Computed values

[HSE06 ΔSCF on r2SCAN+rVV10 geometries] clean MgO(100) surface, Hf atom (bonded to 4 Cl, and to O of the surface) of intact adsorbed HfCl4, adsorbed at an areal density of 0.71/nm² (remark: its lab check passed, but had no case like this; its calibration, in a metal, may not carry over; a bond of the surface opens; less sure, as electrons probably drifted into a level that the hole pulls down; less sure for a transition metal in a compound): core-level Hf 4f7/2 binding energy (from the vacuum level of the adsorbate-free surface, calibrated to one measured line) = 21.79 eV
[binary-encounter-Bethe (BEB) theory on Hartree-Fock orbitals with an ωB97M-V threshold] gaseous SiF2ClI, name: chlorodifluoroiodosilane (remark: not checked against measurements): electron-impact ionization rate coefficient (Maxwellian electrons, kT = 2 eV) = 2.9e-16 m³/s, electron-impact ionization rate coefficient (Maxwellian electrons, kT = 3 eV) = 2.4e-15 m³/s, electron-impact ionization rate coefficient (Maxwellian electrons, kT = 5 eV) = 1.5e-14 m³/s, electron-impact ionization rate coefficient (Maxwellian electrons, kT = 10 eV) = 7.9e-14 m³/s
[transition-state theory on CCSD(T)//PBE0-D3(BJ)] gas-phase reaction Te(NEtMe)2 → TeH(NEtMe) + MeN=CHMe (remark: not checked against measurements): log10 of the high-pressure rate constant in s⁻¹ (200 °C) = -7.1, log10 of the high-pressure rate constant in s⁻¹ (300 °C) = -3.4, log10 of the high-pressure rate constant in s⁻¹ (400 °C) = -0.8
[DFT-r2SCAN] monoclinic HfO₂, point defect Te_{O}, O site, CN = 4 (Hf), d_avg = 2.20 Å, M = 1 μB (q = +5), 0 μB (q = +4), metastable at q = +4 (remark: it has rearranged away from the named sites; one charge is never the lowest (negative U); an unsure charge correction): mass-weighted displacement ΔQ between the charge states (+5/+4) = 2.87 amu^½ Å, largest displacement of an atom between the charge states (+5/+4) = 0.20 Å
[rev-vdW-DF2] dissociation of adsorbed CH₃N(CH₂)NH₂ into adsorbed CH₂N(CH₂)NH₂ and H on Cu(111) (remark: not checked against measurements): reaction energy (each species adsorbed separately) = 0.47 eV
[r2SCAN+rVV10] Ru(0001) (clean surface), surface Ru atom (bonded to H and 9 Ru, and to Si of the adsorbate; 0.1 Å above the adsorbate-free surface's top heavy atom; one of 2 alike) beside reacted SiH3(NEt2) (split into C4H10NSi (on Ru) and 3 × H (on Ru)), adsorbed at an areal density of 0.99/nm² (remark: other products may be lower): bond length Ru-H = 1.81 Å, shortest bond length Ru-Ru = 2.63 Å, longest bond length Ru-Ru = 2.77 Å, bond length Ru-Si (to the adsorbate) = 2.34 Å
[rev-vdW-DF2] CH3N(C)CHCN(CH2)CH3 adsorbed on Co(0001): net Bader charge on the adsorbate = -0.89 e, work function change on adsorption (one adsorbate per 0.85 nm²) = -1.71 eV, highest harmonic wavenumber of the adsorbate = 3085 cm-1
[PBE0-D3(BJ)//ωB97X-D3(BJ)] the gas-phase dissociative electron attachment e⁻ + BCl2(OSiMe3) → BCl2 + OSiMe3⁻ (remark: not checked against measurements): thermochemical threshold energy at 0 K = 3.56 eV
[r2SCAN + T-matrix and Boltzmann transport] β-Si₃N₄ (P6₃/m), point defect Fe_{Si}, defect charge -2, spin moment 4 μB, concentration 1·10²⁰ cm⁻³, neglecting scattering by free electrons and holes (remark: this method missed its lab check on dopants that give free carriers; leaves out scattering by the defect's spin or reorientation; this method makes the pure crystal's conductivity far too high): mean phonon-defect scattering rate from the mass change alone (2 THz) = 0.14 ns⁻¹, mean phonon-defect scattering rate from the mass change alone (3 THz) = 1.0 ns⁻¹, mean phonon-defect scattering rate from the mass change alone (4 THz) = 2.9 ns⁻¹, mean phonon-defect scattering rate from the mass change alone (6 THz) = 29 ns⁻¹, mean phonon-defect scattering rate from the mass change alone (8 THz) = 46 ns⁻¹, mean phonon-defect scattering rate from the mass change alone (12 THz) = 34 ns⁻¹
[ωB97M-V without VV10//ωB97X-D3(BJ)] gaseous SnH2(PMe3), name: dihydrido(trimethylphosphine)tin: dipole moment = 5.34 D
[PBE0-D3(BJ)//ωB97X-D3(BJ)] gas-phase ion-pair dissociation e⁻ + WCl₅ → WCl₄⁺ + Cl⁻ + e⁻ (remark: not checked against measurements): thermochemical threshold energy at 0 K = 7.36 eV
[RPBE] Al substituting for Ti at the (131) twin boundary in C54 TiSi2, one solute atom per 0.73 nm², with a the shortest axis and c the longest (remark: not checked against measurements): Rice-Wang change in the work of separation per solute atom (negative if embrittling) (solute at its most stable site on either fracture surface) = -1.44 eV
[PBEsol on rescaled r2SCAN geometries] Ta (Im3̄m), freestanding 0.7-nm-thick (110)-oriented thin film, slab of 3 atomic layers, ordered Cl adlayer (6.5 atoms/nm²) on the top surface, 300 K, transport along [11̄1̄] (remark: not checked against measurements): ballistic conductance per width (Fermi level shifted by -0.2 eV) = 9.35 G₀/nm, ballistic conductance per width (Fermi level shifted by -0.1 eV) = 9.15 G₀/nm, ballistic conductance per width (Fermi level shifted by +0.1 eV) = 9.04 G₀/nm, ballistic conductance per width (Fermi level shifted by +0.2 eV) = 9.40 G₀/nm
[r2SCAN+rVV10] Cl-substituted α-Al₂O₃(0001) (initially bare, 0.7 O replaced per nm², 2 Cl per replaced O), reaction O(surface) + 2 HCl(g) → 2 Cl(surface) + H2O(g), 1.37 nm² supercell (remark: not checked against measurements): mean reaction energy (from zero up to this coverage) = -1.67 eV
[ωB97M-V//ωB97X-D3(BJ)] electron-attachment-induced cleavage of vapor-phase BHCl₂ into neutral BHCl and the atomic chlorine anion (remark: not checked against measurements): thermochemical threshold energy at 0 K = 1.71 eV
[DFT-r2SCAN] In1 N1 (P6₃mc), inversion domain boundary described by Holt's model, with (101̄0) boundary plane,, with a lateral rigid-body shift off the ideal structure, periodically repeated every 31 Å (remark: not checked against measurements): computed band gap without the fault = 0.08 eV
[HSE06 (partly with r2SCAN force constants) + T-matrix] 3C-SiC, point defect Cd_{Si}, q = +1, 3 unpaired spins (remark: not checked against measurements; the defect's scattering is probably a little low; a weak resonance can come from the cell's size; leaves out scattering by the defect's spin or reorientation; from a small supercell, whose images affect the defect strongly): resonant phonon-scattering frequency = 3.8 THz
[ωB97M-V//ωB97X-D3(BJ)] the gas-phase dissociation MoCp(CO)(NO)⁻ → Mo(CO)(NO) + Cp⁻ (remark: not checked against measurements; the double hybrid and the other functionals disagree; a ground state's spin is unsure): dissociation energy at 0 K = 4.31 eV
[ωB97M-V without VV10//ωB97X-D3(BJ)] gaseous TiF2, name: titanium difluoride (remark: not checked against measurements): mean static electronic polarizability = 7.92 Å³
[DFT-r2SCAN] amorphous In-Ga-Zn-O (In:Ga:Zn = 5:1:3), O atom (bonded to 2 In and 2 Zn; 3.83 Å from the defect) at interstitial H (charge +1; as a hydroxyl; nearest metals Zn at 2.3 Å, In at 2.6 Å, In at 2.7 Å, In at 2.8 Å and In at 2.9 Å) (remark: such values missed their lab check; a learned potential made the glass): quadrupole coupling C_Q of ¹⁷O = 2.86 MHz, field-gradient asymmetry η = 0.87
[DFT-r2SCAN] amorphous In-Ga-Zn-O (In:Ga:Zn = 2:3:1), O atom (neighbours Ga at 1.83 Å (which has 4 O), Ga at 1.84 Å (3 O), Zn at 1.96 Å (4 O); 2.39 Å from the defect) at an O vacancy (charge +1; the missing O was bonded to 2 In and 1 Ga; nearest metals Ga at 1.6 Å, In at 2.5 Å, In at 2.6 Å, Zn at 2.9 Å and Ga at 2.9 Å) (remark: a learned potential made the glass; this form is never the stable one in HSE06): net s spin on the atom (in its PAW sphere) = 0.010 electrons, net p spin on the atom (in its PAW sphere) = 0.042 electrons
[ωB97X-D3(BJ)] gaseous MoMeF3⁺, doublet, cation of: trifluoro(methyl)molybdenum: Hirshfeld charge on the Mo atom = 1.20 e, Hirshfeld charge on the methyl ligand = 0.15 e, least positive Hirshfeld charge on one F atom = -0.12 e, most positive Hirshfeld charge on one F atom = -0.10 e, Hirshfeld spin population on the Mo atom = 0.82, Hirshfeld spin population on the methyl ligand = 0.04
[DFT-HSE06] undercoordinated Si site (one dangling bond, three bonds to Si) near the interface of a nitrided SiO₂ film with its Si(001) substrate, depth in Si = 1.4 Å, relative to interface 1 (remark: one site in one model): net spin moment (charge state -1) = 0.00 μB, length of the Si atom's shortest bond, to Si (charge state -1) = 2.367 Å, intrinsic atomic orbital (IAO) charge of the Si atom (charge state -1) = -0.30 e
[scalar-relativistic r2SCAN] pair of neutral Si and Mn atoms in vacuum, zero of energy at infinitely separated atoms, lowest electronic state obtained (remark: not checked against measurements): interaction energy (1.6 Å apart) = 2.417 eV, interaction energy (1.8 Å apart) = -0.655 eV, interaction energy (2 Å apart) = -1.979 eV